Calculated properties

Calculations on tetragonal ordered Hf₀.₅Zr₀.₅SiO₄ in I4̄m2 (+0.8% (001) biaxial strain) with PBE0@PBE yield a calculated smallest direct gap of 7.862 eV.

With DFT (PBEsol), we obtain for Ta5Ti2Ru7 in P4/mmm (-0.75% biaxial strain in the (001) plane) an a-axis length of 3.021 angstrom, a cell parameter along the c axis of 23.02 angstrom, a theoretical density of 13.49 g/cm3, an average nearest-neighbor distance of 2.670 angstrom, a min. Ta–1NN distance of 2.663 angstrom and a maximum distance from Ta to its first-shell neighbors of 3.409 angstrom.